Within AM05, KFe2As2 (I4/mmm) is found to have a DOS near EF (about ±0.2 eV) of 0.861 states/eV per atom, a near-EF spin polarization of -64.98 % and a maximum local spin moment of 0.782 Bohr magnetons.
Within GGA-PBEsol, a (110)-oriented alpha-Fe surface (7.9 Å thick film) is found to have a DOS near EF (about ±0.2 eV) of 1.218 states/eV per atom, a near-EF spin polarization of 21.19 % and a maximum local spin moment of 2.415 Bohr magnetons.
a (100)-oriented tetragonal Zr2Si surface (I4/mcm, tetragonal) (9.8 Å thick film) was studied in GGA-PBE, where its DOS near EF (about ±0.2 eV) equals 0.788 states/eV per atom.
a (11-20)-oriented trigonal In3AsSb2 surface (P-3m1, trigonal) (6.2 Å thick film) was studied in PBEsol+D3(BJ) (remark: doubtful), where its DOS near EF (about ±0.2 eV) equals 0.698 states/eV per atom.
a (100)-oriented orthorhombic TiGeSi surface (Fdd2, orthorhombic) (6.1 Å thick film) was studied in GGA-PBEsol, where its DOS near EF (about ±0.2 eV) equals 0.744 states/eV per atom.
Within rev-vdW-DF2, a (001)-oriented orthorhombic CrB surface (4.3 Å thick film) is found to have a DOS near EF (about ±0.2 eV) of 0.762 states/eV per atom, a near-EF spin polarization of 14.90 % and a maximum local spin moment of 1.041 Bohr magnetons.
WC-type NbN (P-6m2) was studied in GGA-PBE, where its DOS near EF (about ±0.2 eV) equals 0.115 states/eV per atom.
a (11-20)-oriented rhombohedral Ti4C3N surface (R-3m, rhombohedral) (4.5 Å thick film) was studied in GGA-PBE, where its DOS near EF (about ±0.2 eV) equals 0.502 states/eV per atom.
CaF2-type NiSi2 was studied in r²SCAN, where its DOS near EF (about ±0.2 eV) equals 0.271 states/eV per atom and its average Fermi velocity equals 6.649 10⁵ m/s.
The (11-20) surface of Mg2Sb3 (P-3m1) (7.2 Å film) was studied in PBE+D3(BJ), where its DOS near EF (about ±0.2 eV) equals 0.442 states/eV per atom.
Within LDA, a (110)-oriented orthorhombic ordered NiGe0.5Si0.5 surface (Pmm2, orthorhombic) (9.0 Å thick film) is found to have a DOS near EF (about ±0.2 eV) of 0.286 states/eV per atom.
Within GGA-PBE, a (10-10)-oriented rhombohedral NiAl surface (R-3m, rhombohedral) (4.7 Å thick film) is found to have a DOS near EF (about ±0.2 eV) of 0.601 states/eV per atom.
Within PBE+SOC, cubic Pd (Fm-3m, cubic) is found to have a DOS near EF (about ±0.2 eV) of 2.046 states/eV per atom and an average Fermi velocity of 2.896 10⁵ m/s.
Within r²SCAN, a (11-20)-oriented hexagonal MoSiC2 surface (P63mc, hexagonal) (7.7 Å thick film) is found to have a DOS near EF (about ±0.2 eV) of 0.423 states/eV per atom.
a (010)-oriented hexagonal ordered Mg1.5Zn0.5In surface (P-62m, hexagonal) (5.0 Å thick film) was studied in r²SCAN, where its DOS near EF (about ±0.2 eV) equals 0.361 states/eV per atom.
a (010)-oriented orthorhombic Nb3TiO8 surface (Cmmm, orthorhombic) (3.5 Å thick film) was studied in PW91, where its DOS near EF (about ±0.2 eV) equals 0.627 states/eV per atom.